{"compound": "ordered ScTe0.5Se0.5", "space_group": "R3m", "method": "PET-OMat-S (machine-learned potential)", "bulk modulus B_0 [GPa]": 72}
{"compound": "PtNiCo6", "space_group": "P4/mmm", "system": "1 + 1 superlattice", "method": "MACE-MPA-0 (machine-learned potential)", "bulk modulus B_0 [GPa]": 206}